r²SCAN gives the (0001) surface of Mo3N3H (space group P-3m1) (another cut) a γ_surf of 0.76 J/m^2.